Simulation summary

Compound; System; Functional; Net spin on all the Nb atoms [electrons]; Net spin on all the O atoms [electrons]; Net spin on all the Zr atoms [electrons]
monoclinic ZrO2; Nb_{Zr}, charge 0, spin 1/2, about C1 symmetry; HSE06; 0.77; 0.18; 0.04